Sc(0001)/bixbyite-type In2O3(110) / r²SCAN+rVV10 (remark: the interface didn't stay intact) / spacing -1.37 Å